DFT results

r2SCAN+rVV10 gives TiCoCsSe3 (space group P2_1/m, no. 11) an electrons per atom (filled shells, Se 4p) of 4.8 and a band centre from the valence band top (filled shells, Se 4p) of -3.28 eV. DFT-r2SCAN predicts that In12ZnCa3 (space group P4/mmm, no. 123) has an electrons per atom (filled shells, Zn 3d) of 10, a band centre from the Fermi level (filled shells, Zn 3d) of -7.55 eV, an electrons per atom (filled shells, In 5s) of 1.3, a band centre from the Fermi level (filled shells, In 5s) of -4.99 eV, an electrons per atom (filled shells, In 5p) of 2.1 and a band centre from the Fermi level (filled shells, In 5p) of -2.96 eV. DFT-r2SCAN predicts that ReSr3H7 (space group P6_3/mmc, no. 194) has an electrons per atom (filled shells, Re 5d) of 6.9, a band centre from the valence band top (filled shells, Re 5d) of -1.19 eV, an electrons per atom (filled shells, H 1s) of 1.4 and a band centre from the valence band top (filled shells, H 1s) of -4.02 eV. DFT-r2SCAN gives Sc5TiRu6 (space group Immm) an electrons per atom (filled shells, Sc 3d) of 1.8, a band centre from the Fermi level (filled shells, Sc 3d) of -1.87 eV, an electrons per atom (filled shells, Ti 3d) of 2.7, a band centre from the Fermi level (filled shells, Ti 3d) of -1.97 eV, an electrons per atom (filled shells, Ru 4d) of 7.5 and a band centre from the Fermi level (filled shells, Ru 4d) of -1.80 eV. DFT-r2SCAN predicts that Mn2GeS4 (space group Fd-3m, no. 227) has an electrons per atom (filled shells, Mn 3d) of 5.3, a band centre from the Fermi level (filled shells, Mn 3d) of -3.01 eV, an electrons per atom (filled shells, Ge 4s) of 1.3, a band centre from the Fermi level (filled shells, Ge 4s) of -10.76 eV, an electrons per atom (filled shells, Ge 4p) of 2.1 and an electrons per atom (filled shells, S 3p) of 4.8. DFT-r2SCAN gives In3MnY8 (space group P6_3mc, no. 186) an electrons per atom (filled shells, In 5p) of 2.6 and a band centre from the Fermi level (filled shells, In 5p) of -1.74 eV. DFT-r2SCAN gives Ag2EuSi2 (space group I4/mmm, no. 139) an electrons per atom (filled shells, Si 3p) of 3.1 and a band centre from the Fermi level (filled shells, Si 3p) of -3.08 eV. DFT-r2SCAN predicts that RhMnGe (space group P-62m, no. 189) has an electrons per atom (filled shells, Ge 4p) of 3.1 and a band centre from the Fermi level (filled shells, Ge 4p) of -4.06 eV. r2SCAN+rVV10 predicts that Sc(ClO4)2(OH)·H2O (space group P2_1/c, no. 14) has an electrons per atom (filled shells, Sc 3d) of 1.1, a band centre from the valence band top (filled shells, Sc 3d) of -3.33 eV, an electrons per atom (filled shells, H 1s) of 0.3, a band centre from the valence band top (filled shells, H 1s) of -6.52 eV, an electrons per atom (filled shells, Cl 3p) of 1.4 and a band centre from the valence band top (filled shells, Cl 3p) of -7.36 eV. DFT-r2SCAN predicts that Ga4Ti3Hf (space group Pmma, no. 51) has an electrons per atom (filled shells, Ga 4p) of 2.4 and a band centre from the Fermi level (filled shells, Ga 4p) of -3.36 eV. r2SCAN+rVV10 gives C13H16AgClN2 (space group P-1) an electrons per atom (filled shells, H 1s) of 0.6, a band centre from the valence band top (filled shells, H 1s) of -5.55 eV, an electrons per atom (filled shells, Cl 3p) of 5.7 and a band centre from the valence band top (filled shells, Cl 3p) of -1.98 eV. r2SCAN+rVV10 predicts that FrAgZrSe3 (space group Cmcm) has an electrons per atom (filled shells, Ag 4d) of 9.7, a band centre from the valence band top (filled shells, Ag 4d) of -4.42 eV, an electrons per atom (filled shells, Zr 4d) of 2.6, an electrons per atom (filled shells, Se 4p) of 4.8 and a band centre from the valence band top (filled shells, Se 4p) of -2.86 eV. r2SCAN+U+rVV10 predicts that Cu2LiRb3Br8 (space group C2/m, no. 12) has an electrons per atom (filled shells, Rb 4p) of 6.0, a band centre from the valence band top (filled shells, Rb 4p) of -9.51 eV, an electrons per atom (filled shells, Cu 3d) of 9.5, a band centre from the valence band top (filled shells, Cu 3d) of -3.25 eV, an electrons per atom (filled shells, Br 4p) of 5.6 and a band centre from the valence band top (filled shells, Br 4p) of -1.57 eV. r2SCAN+U+rVV10 predicts that Co2TeO3Cl2 (space group P2_1/m, no. 11) has an electrons per atom (filled shells, Cl 3p) of 5.6, a band centre from the valence band top (filled shells, Cl 3p) of -2.32 eV, an electrons per atom (filled shells, O 2p) of 5.1 and a band centre from the valence band top (filled shells, O 2p) of -3.44 eV. r2SCAN+U gives NpInRbCl6 (space group P4_2nm, no. 102) an electrons per atom (filled shells, Rb 4p) of 6.0, a band centre from the valence band top (filled shells, Rb 4p) of -9.51 eV, an electrons per atom (filled shells, In 5s) of 1.9, a band centre from the valence band top (filled shells, In 5s) of -1.64 eV, an electrons per atom (filled shells, In 5p) of 0.7 and an electrons per atom (filled shells, Np 6d) of 2.1. DFT-r2SCAN gives Cu4PdLa2Ge3 (space group P-4m2, no. 115) an electrons per atom (filled shells, La 5d) of 2.2, a band centre from the Fermi level (filled shells, La 5d) of -2.58 eV, an electrons per atom (filled shells, La 4f) of 0.2, a band centre from the Fermi level (filled shells, La 4f) of -1.87 eV, an electrons per atom (filled shells, Pd 4d) of 9.4 and a band centre from the Fermi level (filled shells, Pd 4d) of -2.93 eV. r2SCAN+rVV10 predicts that Ce3Cs2S6 (space group C2/m, no. 12) has an electrons per atom (filled shells, Cs 5p) of 6.0, a band centre from the Fermi level (filled shells, Cs 5p) of -8.87 eV, an electrons per atom (filled shells, Ce 5d) of 1.9, an electrons per atom (filled shells, Ce 4f) of 1.1, a band centre from the Fermi level (filled shells, Ce 4f) of -0.65 eV and an electrons per atom (filled shells, S 3p) of 4.7. DFT-r2SCAN predicts that Ni4Ca3As4 (space group Pmmm, no. 47) has an electrons per atom (filled shells, Ni 3d) of 9.0, a band centre from the Fermi level (filled shells, Ni 3d) of -1.80 eV, an electrons per atom (filled shells, As 4s) of 1.7, a band centre from the Fermi level (filled shells, As 4s) of -11.61 eV, an electrons per atom (filled shells, As 4p) of 4.2 and a band centre from the Fermi level (filled shells, As 4p) of -3.69 eV. DFT-r2SCAN gives Y8C5 (space group C2/m, no. 12) an electrons per atom (filled shells, Y 4d) of 1.8, an electrons per atom (filled shells, C 2p) of 3.4 and a band centre from the Fermi level (filled shells, C 2p) of -1.78 eV. DFT-r2SCAN predicts that NiBaSi (space group P2_13, no. 198) has an electrons per atom (filled shells, Ba 5p) of 6.0, a band centre from the Fermi level (filled shells, Ba 5p) of -13.45 eV, an electrons per atom (filled shells, Ni 3d) of 9.0, a band centre from the Fermi level (filled shells, Ni 3d) of -1.80 eV, an electrons per atom (filled shells, Si 3p) of 3.5 and a band centre from the Fermi level (filled shells, Si 3p) of -2.28 eV. DFT-r2SCAN gives YbP5O14 (space group C2/c, no. 15) an electrons per atom (filled shells, O 2p) of 4.9 and a band centre from the valence band top (filled shells, O 2p) of -3.26 eV. DFT-r2SCAN gives SnZr5Sb2 (space group I4/mcm, no. 140) an electrons per atom (filled shells, Zr 4d) of 3.2, a band centre from the Fermi level (filled shells, Zr 4d) of -1.82 eV, an electrons per atom (filled shells, Sn 5s) of 1.3, a band centre from the Fermi level (filled shells, Sn 5s) of -8.44 eV, an electrons per atom (filled shells, Sn 5p) of 2.9 and a band centre from the Fermi level (filled shells, Sn 5p) of -3.37 eV. r2SCAN+rVV10 predicts that C6H24F6N2O2Sn (space group C2/m, no. 12) has an electrons per atom (filled shells, N 2p) of 3.8, a band centre from the valence band top (filled shells, N 2p) of -6.36 eV, an electrons per atom (filled shells, H 1s) of 0.7, a band centre from the valence band top (filled shells, H 1s) of -4.79 eV, an electrons per atom (filled shells, Sn 5s) of 0.5 and a band centre from the valence band top (filled shells, Sn 5s) of -5.90 eV. DFT-r2SCAN gives HfTa4Mo (space group C2/m) an electrons per atom (filled shells, Hf 5d) of 3.1, a band centre from the Fermi level (filled shells, Hf 5d) of -1.75 eV, an electrons per atom (filled shells, Ta 5d) of 4.0, a band centre from the Fermi level (filled shells, Ta 5d) of -1.86 eV, an electrons per atom (filled shells, Mo 4d) of 5.4 and a band centre from the Fermi level (filled shells, Mo 4d) of -2.01 eV. DFT-r2SCAN gives Ga3PtPd2Zr3 (space group P-6, no. 174) an electrons per atom (filled shells, Zr 4d) of 2.9, a band centre from the Fermi level (filled shells, Zr 4d) of -2.52 eV, an electrons per atom (filled shells, Pd 4d) of 9.1, a band centre from the Fermi level (filled shells, Pd 4d) of -3.99 eV, an electrons per atom (filled shells, Pt 5d) of 8.8 and a band centre from the Fermi level (filled shells, Pt 5d) of -4.25 eV. DFT-r2SCAN predicts that Zn3Al2Cr12Se24 (space group I-4m2) has an electrons per atom (filled shells, Zn 3d) of 10, a band centre from the valence band top (filled shells, Zn 3d) of -7.13 eV, an electrons per atom (filled shells, Al 3p) of 1.6, an electrons per atom (filled shells, Cr 3d) of 4.7, a band centre from the valence band top (filled shells, Cr 3d) of -2.16 eV and an electrons per atom (filled shells, Se 4p) of 4.7. DFT-r2SCAN gives V2RhAu (space group P4/mmm) an electrons per atom (filled shells, V 3d) of 3.9, a band centre from the Fermi level (filled shells, V 3d) of -1.61 eV, an electrons per atom (filled shells, Rh 4d) of 8.3, a band centre from the Fermi level (filled shells, Rh 4d) of -2.89 eV, an electrons per atom (filled shells, Au 5d) of 9.5 and a band centre from the Fermi level (filled shells, Au 5d) of -5.75 eV. DFT-r2SCAN predicts that GaAu8K4 (space group C2/m, no. 12) has an electrons per atom (filled shells, K 3p) of 6.0, a band centre from the Fermi level (filled shells, K 3p) of -15.06 eV, an electrons per atom (filled shells, Au 5d) of 9.8, a band centre from the Fermi level (filled shells, Au 5d) of -4.30 eV, an electrons per atom (filled shells, Ga 4s) of 1.4 and a band centre from the Fermi level (filled shells, Ga 4s) of -6.81 eV. r2SCAN+U gives CuCsBrF2 (space group Cmcm, no. 63) an electrons per atom (filled shells, F 2p) of 5.7 and a band centre from the valence band top (filled shells, F 2p) of -2.87 eV. DFT-r2SCAN predicts that RhCo5 (space group Amm2, no. 38) has an electrons per atom (filled shells, Co 3d) of 7.7, a band centre from the Fermi level (filled shells, Co 3d) of -2.70 eV, an electrons per atom (filled shells, Rh 4d) of 8.4 and a band centre from the Fermi level (filled shells, Rh 4d) of -3.22 eV. DFT-r2SCAN predicts that InCu4Y5 (space group P4/mmm, no. 123) has an electrons per atom (filled shells, In 5p) of 2.3 and a band centre from the Fermi level (filled shells, In 5p) of -2.12 eV. DFT-r2SCAN predicts that Mn3Fe2RhAs3 (space group Amm2) has an electrons per atom (filled shells, Mn 3d) of 5.6, a band centre from the Fermi level (filled shells, Mn 3d) of -3.10 eV, an electrons per atom (filled shells, Fe 3d) of 7.0, a band centre from the Fermi level (filled shells, Fe 3d) of -2.18 eV, an electrons per atom (filled shells, Rh 4d) of 8.4 and a band centre from the Fermi level (filled shells, Rh 4d) of -3.22 eV.